Computed values

When MoCoAl$_{2}$ [No. 123] is calculated with HISS (remark: not the ground state; doubtful), the average DOS within approximately ±0.2 eV of the Fermi level is 0.506 states/eV per atom and the mean carrier speed at the Fermi energy is 4.424 10⁵ m/s.

When Hf$_{3}$RuN$_{4}$ [No. 65] is calculated with DFT (LDA) (remark: doubtful: it relaxed to a cell whose proportions differ from the given one's by over 8%), the average DOS within approximately ±0.2 eV of the Fermi level is 0.598 states/eV per atom.

We ran PBEsol+U+SOC on BaFeCoP$_{2}$ [No. 119] and found that its average DOS within approximately ±0.2 eV of the Fermi level is 0.450 states/eV per atom.

When IrGa$_{2}$ [No. 71] is calculated with DFT (LDA), the average DOS within approximately ±0.2 eV of the Fermi level is 0.251 states/eV per atom and the mean carrier speed at the Fermi energy is 6.802 10⁵ m/s.

When α-yttrium dicarbide (+2% [110] uniaxial strain, lateral dimensions fixed) is calculated with LDA+SOC, the average DOS within approximately ±0.2 eV of the Fermi level is 0.266 states/eV per atom and the mean carrier speed at the Fermi energy is 9.031 10⁵ m/s.

When VFe$_{3}$ [No. 221] (+1% [111] uniaxial strain, lateral dimensions fixed) is calculated with DFT (LDA) (remark: doubtful), the average DOS within approximately ±0.2 eV of the Fermi level is 1.363 states/eV per atom, the mean carrier speed at the Fermi energy is 2.572 10⁵ m/s, the spin polarization near the Fermi level is -25.97 % and the largest on-site spin moment is 1.617 μ_B.

When Gd$_{3}$ScO [No. 221] (at a pressure of 6 GPa) is calculated with DFT-PBEsol (remark: not the ground state), the average DOS within approximately ±0.2 eV of the Fermi level is 0.873 states/eV per atom, the spin polarization near the Fermi level is -26.28 % and the largest on-site spin moment is 6.916 μ_B.

When PdAlF$_{6}$ [No. 12] is calculated with hybrid DFT (HSE06), the average DOS within approximately ±0.2 eV of the Fermi level is 0.614 states/eV per atom.

When TaW$_{2}$ReP$_{4}$ [No. 5] is calculated with HSE12s, the average DOS within approximately ±0.2 eV of the Fermi level is 0.332 states/eV per atom.

When Mn3FeAl4 [P4/mmm] (+1.5% biaxial strain in the (110) plane) is calculated with v2-sregTM, the average DOS within approximately ±0.2 eV of the Fermi level is 0.614 states/eV per atom, the spin polarization near the Fermi level is -38.49 % and the largest on-site spin moment is 2.117 μ_B.

When CuRh2Pt [I4/mmm] is calculated with OFR2 (remark: doubtful: the average over energy may be far from the value at the Fermi level itself, and can even change the other way), the average DOS within approximately ±0.2 eV of the Fermi level is 1.051 states/eV per atom.

We ran WC on GaInSSe [No. 160] (at the lattice parameters of ScInSSe) and found that its average DOS within approximately ±0.2 eV of the Fermi level is 0.131 states/eV per atom.

When La$_{2}$Ni$_{2}$GeP [No. 187] is calculated with HISS, the average DOS within approximately ±0.2 eV of the Fermi level is 0.286 states/eV per atom.

Experimentally, NiCo (Fm-3m) has an ordered moment of 1.8 μB (for Co, neutron diffraction). When NiCo [No. 221] is calculated with HISS, the average DOS within approximately ±0.2 eV of the Fermi level is 0.600 states/eV per atom, the spin polarization near the Fermi level is -61.59 % and the largest on-site spin moment is 2.137 μ_B.

We ran DFT (r2SCAN) on TaRh$_{4}$Al$_{5}$ [No. 123] and found that its average DOS within approximately ±0.2 eV of the Fermi level is 0.282 states/eV per atom.

When HfCu$_{2}$ [No. 139] is calculated with rev-vdW-DF2, the average DOS within approximately ±0.2 eV of the Fermi level is 0.476 states/eV per atom and the mean carrier speed at the Fermi energy is 2.797 10⁵ m/s.

When Mg2ZnGa5 [Cmmm] is calculated with DFT-PBEsol, the average DOS within approximately ±0.2 eV of the Fermi level is 0.371 states/eV per atom.

We ran DFT (r2SCAN) on AgCd$_{2}$GaO$_{4}$ [No. 121] and found that its average DOS within approximately ±0.2 eV of the Fermi level is 0.169 states/eV per atom.

We ran TPSS on Ti$_{2}$CAs [No. 160] and found that its average DOS within approximately ±0.2 eV of the Fermi level is 0.617 states/eV per atom and its mean carrier speed at the Fermi energy is 3.793 10⁵ m/s.

We ran DFT (r2SCAN) on Ti2WSi2 [P4/mbm] and found that its average DOS within approximately ±0.2 eV of the Fermi level is 0.370 states/eV per atom.

We ran hybrid DFT (HSE06) on LaRhAsO [No. 129] and found that its average DOS within approximately ±0.2 eV of the Fermi level is 0.388 states/eV per atom.

When PtAl$_{7}$ [No. 10] is calculated with hybrid DFT (HSE06), the average DOS within approximately ±0.2 eV of the Fermi level is 0.261 states/eV per atom.

When ScAgPdIn [No. 119] (at the lattice parameters of ScIrPdIn) is calculated with r2SCAN+rVV10, the average DOS within approximately ±0.2 eV of the Fermi level is 0.460 states/eV per atom and the mean carrier speed at the Fermi energy is 5.075 10⁵ m/s.

When Sn$_{5}$C$_{2}$Ge$_{3}$ [No. 8] is calculated with DFT (r2SCAN), the average DOS within approximately ±0.2 eV of the Fermi level is 0.067 states/eV per atom.

We ran DFT-PBEsol on Pt$_{3}$Ag [No. 65] and found that its average DOS within approximately ±0.2 eV of the Fermi level is 0.865 states/eV per atom and its mean carrier speed at the Fermi energy is 4.870 10⁵ m/s.

We ran r2SCAN+SOC on C15 NbCo2 [Fd-3m] (+2% uniaxial strain along [111]) and found that its average DOS within approximately ±0.2 eV of the Fermi level is 1.495 states/eV per atom, its E$_{strain}$ is 5.325 meV atom⁻¹ and its uniaxial stress σ (positive in tension) is 6.664 GPa.

When W$_{2}$IrCo [No. 47] is calculated with DFT-PBEsol, the average DOS within approximately ±0.2 eV of the Fermi level is 0.566 states/eV per atom, the mean carrier speed at the Fermi energy is 4.773 10⁵ m/s, the G$_{VRH}$ is 147.5 GPa, the Hill Young's modulus E$_{H}$ is 385.8 GPa, the polarization-averaged intraband plasma energy is 6.041 eV and the orientation-averaged ρλ product is 8.948 10⁻¹⁶ Ω m².

When WRuCo$_{2}$ [No. 123] is calculated with hybrid DFT (HSE06), the average DOS within approximately ±0.2 eV of the Fermi level is 0.257 states/eV per atom, the mean carrier speed at the Fermi energy is 5.868 10⁵ m/s, the G$_{VRH}$ is 190.5 GPa, the Hill Young's modulus E$_{H}$ is 478.1 GPa, the C11 is 506.9 GPa and the C12 is 281.3 GPa.

We ran hybrid DFT (HSE06) on MgAgSe$_{2}$O$_{6}$ [No. 12] (+2.4% [100] uniaxial strain, lateral dimensions fixed) and found that its average DOS within approximately ±0.2 eV of the Fermi level is 0.164 states/eV per atom, its E$_{strain}$ is 1.097 meV atom⁻¹ and its uniaxial stress σ (positive in tension) is 0.974 GPa.

When BaNi$_{3}$Ag$_{2}$ [No. 191] is calculated with hybrid DFT (HSE06) (remark: doubtful: a missing or small moment may come from starting with too little spin, or none), the average DOS within approximately ±0.2 eV of the Fermi level is 0.407 states/eV per atom, the G$_{VRH}$ is 37.09 GPa, the Hill Young's modulus E$_{H}$ is 96.93 GPa, the C11 is 123.4 GPa, the C12 is 60.97 GPa and the C13 is 54.33 GPa.

When Zr$_{3}$SeTe$_{5}$ [No. 156] (-1.6% isotropic strain within the (0001) plane) is calculated with HSE12, the average DOS within approximately ±0.2 eV of the Fermi level is 0.140 states/eV per atom.

When TaZr$_{2}$ [No. 191] is calculated with DFT-PBEsol, the average DOS within approximately ±0.2 eV of the Fermi level is 1.251 states/eV per atom, the mean carrier speed at the Fermi energy is 3.279 10⁵ m/s, the G$_{VRH}$ is 37.22 GPa, the Hill Young's modulus E$_{H}$ is 102.0 GPa, the C11 is 188.5 GPa and the C12 is 125.8 GPa.